* Ag3PO4 (space group C2/c): r2SCAN + SOC (remark: The undoped crystal's own electrons and holes change the coefficient by 10 μV/K or more up to 10¹⁸ per cm³ at 600 K and up to 10¹⁹ at 900 K, and the second set's often at heavier doping and lower temperature too. Those values, of which some even have their sign reversed, hang on the gap, and on giving electrons and holes the same relaxation time. r2SCAN usually makes a gap too narrow. HSE06 gives these bands a gap of 1.76 eV) undoped Seebeck coefficient (600 K) -375 μV/K, undoped Seebeck coefficient (900 K) -301 μV/K
* Mg3Rh4Si (space group I4/mmm, #139): r2SCAN plasma energy (a) 6.0 eV, plasma energy (c) 5.6 eV
* CaCu4P2 (space group P4_2/mnm, #136): r2SCAN vibrational free energy (50 K) 35 meV/atom, vibrational free energy (100 K) 32 meV/atom, vibrational free energy (200 K) 15 meV/atom, vibrational free energy (298 K) -12 meV/atom, vibrational free energy (600 K) -138 meV/atom, vibrational free energy (1000 K) -363 meV/atom
* alpha-silicon nitride: r2SCAN static permittivity 7.7; vs observed: static permittivity = 7.68 (α, CVD, at 35 GHz, density 3.15 g/cm3)
* Ag2CdZn3Ga2S8 (space group P1), holes: r2SCAN + SOC Seebeck coefficient at 300 K (doping 1e+18 per cm³) 566 μV/K, Seebeck coefficient at 300 K (doping 1e+19 per cm³) 371 μV/K, Seebeck coefficient at 300 K (doping 1e+20 per cm³) 197 μV/K, Seebeck coefficient at 300 K (doping 1e+21 per cm³) 80 μV/K
* AgCrO2 (silver chromite) (space group P2/c, #13), 600 K: r2SCAN+U frequency below which heat is carried (50%) 134 cm-1, frequency below which heat is carried (90%) 303 cm-1
* scheelite-type NaTcO4 (space group I41/a): r2SCAN highest phonon frequency 966 cm-1, highest longitudinal phonon frequency at gamma 966 cm-1, mean phonon frequency 366 cm-1, Debye temperature of the mean phonon frequency 702 K, widest phonon gap 480 cm-1, zero point energy 68.0 meV/atom
* Nd5Ge3C (space group P63/mcm): r2SCAN (remark: has imaginary modes; without LO-TO splitting) top optical phonon 505 cm-1
* SrP3 (space group C2/m), electrons: HSE06 + SOC Seebeck coefficient at 300 K (doping 1e+18 per cm³) -268 μV/K, Seebeck coefficient at 300 K (doping 1e+19 per cm³) -116 μV/K, Seebeck coefficient at 300 K (doping 1e+20 per cm³) -42 μV/K
* AlF6InMg (space group P312, #149): r2SCAN refractive indices for light polarised (across c) 1.526, refractive indices for light polarised (along c) 1.527
* Cu3GeO10P2 (space group P2_1/m, #11): r2SCAN nearest neighbours (P–O) 1.52 Å, nearest neighbours (Ge–O) 1.73 Å, nearest neighbours (Cu–O) 1.91 Å
* SeTe (space group P1, #1): r2SCAN+rVV10 and r2SCAN largest shear thickness coupling k2 39.9 %, largest clamped film e31f 1.32 C/m², largest harvesting figure 7.9 GPa
* chalcopyrite cadmium silicon arsenide, 300 K: r2SCAN frequency below which heat is carried (50%) 31 cm-1, frequency below which heat is carried (90%) 81 cm-1
* GeLaPt (space group I4_1md, #109): PBEsol + SOC plasma energy (a) 3.0 eV, plasma energy (c) 2.8 eV
* Li3Sb (space group Fm-3m): HSE06 electronic permittivity 8.93, refractive index 2.99, birefringence 0.000, reflectance below the gap 0.248, electronic polarisability 12.1 Å³ per formula unit
* CrO8VW2 (space group Cmmm, #65): r2SCAN+U (remark: has imaginary modes; without LO-TO splitting) top optical phonon 818 cm-1